Calculated properties

Formula & Symmetry & System & Method & Remark & Result \\
\hline
MgCdZn$_{4}$S$_{6}$ & R3m, #160 & biaxial ε$_{∥}$ = -1%, (11-20) plane & DFT (LDA) & - & lattice constant c 56.27 Å; density 4.123 g/cm³; mean distance to the nearest neighbour 2.310 Å; shortest distance from S to its first shell of neighbours 2.279 Å; longest distance from S to its first shell of neighbours 2.471 Å; strain normal to the (11-20) plane 0.995 % \\
GaTaO4 & C2 & - & TPSS & doubtful: it includes the strain energy of another functional's geometry & energy relative to the P3121 order 17.99 meV/atom \\
CsCl-type NiMn & - & - & SevenNet-0 (machine-learned potential) & - & energy of formation -0.1 eV per atom \\
Si$_{2}$CGe & P3m1, #156 & ε = -2.25% along [0001], all other strain components zero & DFT-r2SCAN & - & density of states within about 0.4 eV of the Fermi level 0.121 states/eV per atom; energy relative to the unstrained cell 7.890 meV/atom; uniaxial stress, positive in tension -7.614 GPa \\